Simulation summary

triclinic KMnCl₃·2H₂O (space group P-1) by r2SCAN+U -> mean on site force constant (K) 26 N/m, mean on site force constant (Mn) 111 N/m, mean on site force constant (O) 564 N/m, mean on site force constant (H) 266 N/m, mean on site force constant (Cl) 51 N/m
monoclinic LiNb₁₃O₃₃ (space group C2/m) by r²SCAN -> calculated band gap 2.25 eV